According to DD-r2SCAN, Ti incorporated on the Y sublattice in cubic yttrium oxide (on the Y site with 6 O neighbours at a mean 2.28 Å, net spin 1 μB at charge 0 and 2 μB at charge -1) (remark: such values missed their lab check) has a vertical photoionization energy (electron release from charge -1) of 2.33 eV. According to DD-PBE0 on HSE06 geometries, Ca on Ga's site next to Zr on Ga's site in β-Ga2O3 in C2/m (charge +1, spin 1/2, on the Ga site with 6 O at a mean 2.00 Å and the Ga site with 6 O at a mean 2.00 Å, about C1 symmetry, nucleus: O with 3 Ga at 1.86 to 1.95 Å, 2.74 Å from the atom with the most spin) has an isotropic ¹⁷O hyperfine coupling a of -9.06 MHz, an axial ¹⁷O hyperfine coupling b (A∥ = a + 2b) of -7.59 MHz, a quadrupole coupling eQVzz/h of ¹⁷O of 6.74 MHz and a net spin on the atom (in its Voronoi cell) of 0.040 electrons. At the r2SCAN+rVV10 level, the reaction Al-O + HCl → Al-Cl + H-O of one molecule with one Al-O bond in vitreous LaAlO3 (at one 1.73 Å bond picked as typical, with the attacked Al bonded to 4 O, and the leaving O to 2 Al and 2 La at angles of 84°, 118° and 131° to the bond) (remark: a learned potential made the glass; other bonds change too; the molecule falls apart with no barrier; the attacked bond doesn't fully break; includes a lasting rearrangement of the glass) shows a zero-point correction to the reaction energy (from the free gas and the empty glass) of 0.15 eV. At the r2SCAN ΔSCF on r2SCAN+rVV10 geometries level, a C atom (bonded to 3 H and Ga; one of 2 alike) of intact adsorbed GaMe3 on bare (0001)-oriented cobalt surface (coverage 1.19 per nm²) (remark: its lab check passed, but had no case like this; at best metastable, as a reacted form is lower) shows a core-level C 1s binding energy (from the Fermi level, calibrated to one measured line) of 282.85 eV. According to HSE06 ΔSCF on r2SCAN+rVV10 geometries, a Si atom (bonded to 2 Cl and Si, and to 2 O of the surface) of intact adsorbed Si2Cl6 on hydroxylated monoclinic ZrO2(-111), with 4.5 bridging OH per nm² (coverage 0.75 per nm²) (remark: its lab check passed, but had no case like this; partly dissociated, with a bond stretched by over 18%; a bond of the surface opens) has a core-level Si 2p3/2 binding energy (from the vacuum level of the adsorbate-free surface, calibrated to one measured line) of 107.12 eV. According to harmonic transition-state theory on rev-vdW-DF2, CH3OH(a) → CH3(a) + OH(a) on Mo(110) precovered with 3.6 × 10¹⁴ PF3/cm² (1.12 nm² cell) (remark: this method missed its lab check on clean surfaces' barriers; any barrier to entering the layer is left out) has a log10 of the reaction probability per collision from the gas (300 °C, if the layer doesn't block it) of -2.0. According to ωB97X-D3(BJ), the transition state of the gas-phase oxidative addition Rh(C2H4)2(acac) + H2S → RhH(C2H4)2(acac)(SH) (singlet path; acac: acetylacetonate) has a S-H distance (breaking bond) of 1.74 Å, a S-H Mayer bond order (breaking bond) of 0.35, a Rh-S distance (forming bond) of 2.33 Å, a Rh-S Mayer bond order (forming bond) of 0.82, a Rh-H distance (forming bond) of 1.58 Å and a Rh-H Mayer bond order (forming bond) of 0.53. According to RPBE, substitutional Co at an Al site of the coincidence interface joining Al-terminated θ-phase CuAl2(001) to Ta-terminated WC-structured TaN(0001) (one solute atom per 1.08 nm², matched at 3:15 surface cells, rotated by 15°, TaN strained by 0.1% and -3.7%) (remark: the same calculation in r2SCAN missed its lab check; an idealized interface, with no sites tried inside the TaN; a lower, rearranged form isn't counted; the conductor would break within itself first; the fracture surfaces are metastable) has a Rice-Wang change in the work of separation per solute atom (negative if embrittling) (solute on the CuAl2 fracture surface) of -1.16 eV. At the optB88-vdW//rev-vdW-DF2 level, the reaction cyclo[C(CF3)CHC(CF3)OSiHO]* → cyclo[C(CF3)CHC(CF3)OSiO]* + H* on Cu(111) (remark: not checked against measurements) shows a reaction energy (each species adsorbed separately) of 0.38 eV. According to r2SCAN+rVV10, (111)-oriented polar orthorhombic HfO2 (space group Pca2_1) between short-circuited (0001)-oriented rhenium electrodes (6 cation planes thick, hcp Re strained to fit the film, abrupt single-domain model, polarization counted from cubic fluorite, planes counted from the interface that the polarization points away from) (remark: not checked against measurements) has an out-of-plane polar cation-anion offset in cation plane 1 of 0.15 Å, an out-of-plane polar cation-anion offset in cation plane 2 of 0.18 Å, an out-of-plane polar cation-anion offset in cation plane 3 of 0.18 Å, an out-of-plane polar cation-anion offset in cation plane 4 of 0.18 Å, an out-of-plane polar cation-anion offset in cation plane 5 of 0.17 Å and an out-of-plane polar cation-anion offset in cation plane 6 of 0.24 Å. At the LAK on r2SCAN+rVV10 geometries level, iodine-doped 2H-MoSe2 (P63/mmc) at a doping concentration of 2.0×10²¹ cm⁻³ (6.25% of Se sites) (bulk layered crystal, periodic array of neutral dopants, at the undoped r2SCAN+rVV10 lattice, no spin-orbit coupling) (remark: not checked against measurements; its carriers are neither clearly free nor bound; the conduction band edge is ill-defined) shows a shift on doping of the lowest level into which the conduction band edge splits (majority spin) of -0.582 eV, a spectral weight of the lowest level into which the conduction band edge splits (majority spin) of 23 %, a shift on doping of the second-lowest level into which the conduction band edge splits (majority spin) of -0.217 eV, a spectral weight of the second-lowest level into which the conduction band edge splits (majority spin) of 34 %, a shift on doping of the third-lowest level into which the conduction band edge splits (majority spin) of -0.092 eV and a spectral weight of the third-lowest level into which the conduction band edge splits (majority spin) of 19 %. At the r2SCAN molecular dynamics level, the N primary knock-on atom (PKA) in GaN (gallium nitride) in P63mc (wurtzite structure, bonded to 4 Ga, 192-atom cell at 0 K, kicked along [-0.79 -0.21 1 -0.34], 40° from pointing at a bonded neighbour, on a line that passes 1.2 Å from the Ga atom 1.5 Å ahead, one trajectory after a recoil of 42.8 eV) shows a kinetic energy of the struck atom (at 2.32 fs) of 39.53 eV, a kinetic energy of the struck atom (at 3.73 fs) of 34.71 eV, a kinetic energy of the struck atom (at 5.2 fs) of 30.64 eV, a kinetic energy of the struck atom (at 7.88 fs) of 29.74 eV, a kinetic energy of the struck atom (at 11.75 fs) of 25.25 eV and a kinetic energy of the struck atom (at 17.07 fs) of 12.49 eV.